ordered TaMo₀.₅W₀.₅S₄ [P1, triclinic] was studied in r²SCAN+D3(BJ), where its average distance from Mo to its 6 nearest neighbors equals 2.423 Å.